Within r2SCAN meta-GGA, NaLiPuS3 (P21/m, #11) is found to have a mean Bader atomic volume of sodium of 9.2 Å³, a mean Bader atomic volume of lithium of 4.0 Å³, a mean Bader atomic volume of plutonium of 18.9 Å³ and a mean Bader atomic volume of sulfur of 32.6 Å³.